Simulation summary

Task: estimate the DFT-r2SCAN result for Ba3NTe (P6_3/mmc).
Answer: shear modulus μ 10 GPa and Young's modulus 27 GPa